[DFT (r2SCAN)] Ag2GaBO4 (I-4, #82): C16 = -2.9 GPa
[r2SCAN+rVV10] BaCeAuSe2S (Cmcm): principal EFG component Vzz at the S site = -7.44 ×10²¹ V/m², S-site field-gradient asymmetry parameter = 1, S quadrupolar coupling constant CQ (absolute value) = 12.5 MHz, S NQR frequency ν_NQR (highest line) = 7.20 MHz
[DFT (r2SCAN)] filled skutterudite BaRu4Sb12: Sb-site field-gradient asymmetry parameter = 0.58, Sb quadrupolar coupling constant CQ (absolute value) = 238 MHz, Sb NQR frequency ν_NQR (highest line) = 67.4 MHz
[DFT (r2SCAN)] Ba2RuOF6 (Cc): C11 = 107 GPa, C12 = 40.1 GPa, C13 = 57.2 GPa, C22 = 86.2 GPa, C23 = 42.1 GPa, C33 = 148 GPa
[DFT (r2SCAN)] lithium copper manganese telluride (LiCu3MnTe4) (P-43m, #215): local magnetic moment on Cu = -0.13 Bohr magnetons, local magnetic moment on Mn = 3.86 Bohr magnetons, local magnetic moment on Te = -0.09 Bohr magnetons
[r2SCAN+rVV10] Na2Po5 (C2/m, #12): PDOS(EF) of polonium 6p orbitals per eV per atom of Po = 0.56
[r2SCAN+rVV10] Ba(C2H2O4)(C2O4)·2H2O (C2/c, #15): avg. Bader charge (Ba) = 1.73 e, avg. Bader charge (H) = 0.63 e, avg. Bader charge (C) = 1.75 e, avg. Bader charge (O) = -1.25 e
[DFT (r2SCAN)] strontium pyrovanadate (Cmc21, #36): slope of Eg versus pressure = 10.0 meV/GPa, computed band gap volume deformation potential = -0.87 eV, computed V(∂Eg^dir/∂V) = -2.73 eV, hydrostatic bulk modulus = 86.7 GPa
[DFT (r2SCAN)] NiAl5 (P4/mmm): principal EFG component Vzz at the Ni site = 0.48 ×10²¹ V/m², Ni-site field-gradient asymmetry parameter = 0.00, Ni quadrupolar coupling constant CQ (absolute value) = 1.88 MHz, Ni NQR frequency ν_NQR (highest line) = 0.942 MHz
[DFT (r2SCAN)] Rb2ScIO6 (R-3m, #166): r2SCAN band gap without spin-orbit coupling = 2.51 eV
[r2SCAN+rVV10] InSbBr4 (C2/c, #15): avg. Bader charge (In) = 0.76 e, avg. Bader charge (Sb) = 1.36 e, avg. Bader charge (Br) = -0.53 e
[r2SCAN+rVV10] C10H16BrN3 (Cc): ΔE_hull = 100 meV/atom, cohesive energy = 4.53 eV/atom, mass density = 1.48 g/cm^3